Calculated properties

r²SCAN+rVV10 on rescaled rev-vdW-DF2 geometries run on near-surface H diffusion into the Si-terminated IrSi(011) slab, axes b < a < c, the most weakly bound atom of an adsorbed layer of 10.2 H atoms/nm² (8 per cell), with the others left on the surface, from its most stable site on the surface to that up to 2.15 Å deep (remark: not checked against measurements) finished: overall classical barrier height (ZPE excluded) = 1.56 eV
detailed balance with unit sticking on rev-vdW-DF2 run on MoO₃* on Mo(111) (remark: this method missed its lab check on binding energies) finished: log10 k_des(200 °C) in s⁻¹ = -63.4, log10 k_des(300 °C) in s⁻¹ = -49.2, log10 k_des(400 °C) in s⁻¹ = -39.2
DD-r²SCAN run on 4H-silicon carbide, silver-on-silicon substitution (Ag_Si), in its lowest form at each charge (remark: not checked against measurements) finished: algebraically smallest eigenvalue of P_ij, the elastic dipole tensor, in the +1 charge state with E_F at the valence-band edge (positive if the crystal expands) = 8.2 eV, elastic dipole tensor, middle principal component, q = +1, E_F at VBM, positive if the defect expands the lattice = 12.3 eV, largest eigenvalue of the defect force-dipole tensor at charge +1, with the Fermi level at the valence band edge (positive when the defect expands the lattice) = 15.7 eV
r²SCAN run on amorphous Ga2O3, O atom (bonded to 3 Ga; 2.42 Å from the defect) at an O vacancy holding one H (charge +1; as H on metal; the missing O was bonded to 3 Ga; nearest metals Ga at 1.8 Å, Ga at 2.0 Å, Ga at 2.9 Å, Ga at 3.0 Å and Ga at 3.4 Å) (remark: such values missed their lab check; a learned potential made the glass) finished: ¹⁷O quadrupolar coupling constant C_Q = 5.35 MHz, asymmetry parameter of the nuclear quadrupole interaction = 0.65
HSE06 at r²SCAN's lattice run on silicon-I, interstitial silicon (Siᵢ), charge 0, Cs but nearly C2v symmetry, atom: the defect's Si, with 6 Si as neighbours (remark: the structure may be metastable in r2SCAN) finished: highest local vibrational mode (LVM) frequency with only this atom allowed to move (64-site supercell, single-k-point sampling) = 384 cm^-1
harmonic transition-state theory on rev-vdW-DF2 run on reaction Nb(Cp)* → Nb* + (Cp)* on Si-terminated NbSi2(10-12) (remark: this method missed its lab check on barriers; a much lower path may exist; DFT didn't follow the whole path) finished: log10 k_f(200 °C) in s⁻¹ = -19.9, log10 k_f(300 °C) in s⁻¹ = -14.2, log10 k_f(400 °C) in s⁻¹ = -10.1
rev-vdW-DF2//r²SCAN+rVV10 run on disordered RuO₂ layer on Ru(0001), with 3.8 OH per nm² (a model of ruthenium's native oxide), reaction pyridine → C5H5N* (in which its C bonds to the surface's O), 1.57 nm² cell (remark: not checked against measurements; its electronic state is in doubt; one patch of a glass that a learned potential made) finished: ΔE_rxn (separated reactants → adsorbed products) = -0.14 eV
r²SCAN+rVV10 run on wurtzite AlN with Sc on 16.7% of the cation sites, with the dopants filling adjacent basal planes in turn, stress-free, Al40Sc8N48 cell, single domain finished: stiffness coefficient C11 = 354 GPa, stiffness coefficient C12 = 133 GPa, stiffness coefficient C13 = 121 GPa, stiffness coefficient C33 = 317 GPa, stiffness coefficient C44 = 93 GPa